Formula, Symmetry, System, Theory, Remark, Indium-115 quadrupole coupling constant eQV_zz/h [MHz], Atomic spin population (Voronoi partitioning) [electrons]
bixbyite In₂O₃, Ia3̄, "Cd-on-In substitution (Cd(In)), charge +1, spin 1, on the In site with 6 O at a mean 2.19 Å, about C2 symmetry, nucleus: In with 6 O at 2.12 to 2.29 Å, 2.29 Å from the atom with the most spin, mean of 2 alike", PBEsol on HSE06 geometries, "a lower, rearranged state exists", 165, -0.004